First-principles data

| Compound | Case | Theory | Remark | Ground-state IAO charge of O [e] |
|---|---|---|---|---|
| SiO2 film on (11-20)-oriented 4H-SiC | O atom (bonded to 2 Si at 1.60 Å with an angle of 139°; 4.9 Å into the amorphous SiO2 from the interface) in a stack | HSE | one small model of the interface | -0.92 |
| nitrided SiO2 film on the Si(110) substrate | O atom (bonded to 2 Si at 1.62 to 1.66 Å with an angle of 145°; 3.4 Å from the defect's centre; 0.5 Å into the amorphous SiO2 from the interface) at a Si dangling bond (backed by three Si, a centre of the Pb family) (charge 0; spin moment 1 μB; 1.0 Å into the Si from the interface) in a stack | HSE | one small model of the interface | -0.89 |
| m-phase HfO2(001) on an amorphous SiO2 layer | O atom (bonded to 2 Si at 1.59 to 1.79 Å with an angle of 134°; 2.3 Å from the defect's centre; 4.1 Å into the amorphous SiO2 from the interface) at interstitial H (charge -1; 5.2 Å into the amorphous SiO2 from the interface) in a stack | HSE | one small model of the interface | -0.94 |
| HfO2/SiO2 doped with Al on (001)-oriented Si | O atom (bonded to 2 Si at 1.61 Å with an angle of 141°; 3.0 Å into the amorphous SiO2 from the Si/SiO2 interface at the channel's upper face) in a stack | HSE | one small model of the interface | -0.93 |
| amorphous SiO2 on amorphous InGaZnO4 | O atom (bonded to 2 Ga at 1.81 to 1.82 Å with an angle of 112°; 1.8 Å from the defect's centre; 3.9 Å into the amorphous InGaZnO4 from the interface) at a Ga vacancy with added H (charge +1; spin moment 1 μB; 2.8 Å into the amorphous InGaZnO4 from the interface) in a stack | HSE | one small model of the interface; includes a wider rearrangement of the stack | -0.82 |
| amorphous SiO2 on (-201) β-Ga2O3 | O atom (bonded to 3 Ga at 1.85 to 1.95 Å; 6.0 Å into the β-Ga2O3 from the interface) in a stack | HSE | one small model of the interface | -0.76 |
| Al2O3 on InGaZnO4 (both amorphous) | O atom (bonded to 2 Al at 1.76 to 1.84 Å and 1 Zn at 2.03 Å; 0.3 Å into the amorphous Al2O3 from the interface) in a stack | HSE | one small model of the interface | -0.98 |
| HfO2 on GaN(0001) | O atom (bonded to 3 Hf at 2.02 to 2.14 Å; 4.0 Å into the amorphous HfO2 from the interface at the Ga face (0001) of GaN) in a stack | HSE | one small model of the interface | -0.76 |